First-principles data

compound  space group  case  functional  remark  result
rhombohedral O12P3RbSn2  R-3, rhombohedral  -  DFT-LDA  doubtful: it includes the strain energy of another functional's geometry  E_form -2.4 eV/atom
orthorhombic GeHf2O6  C222, orthorhombic  P = 1 GPa  HSE06@PBE  -  calculated E_gap 6.1 eV
monoclinic CuGeSSe  Pm, monoclinic  -  rev-vdW-DF2  -  cell volume per atom 19 Å³/atom
tetragonal CaInP2Rb  P-4m2, tetragonal  under biaxial strain of +1.2% in the (001) plane  HSE06@PBE  -  calculated E_gap 1.5 eV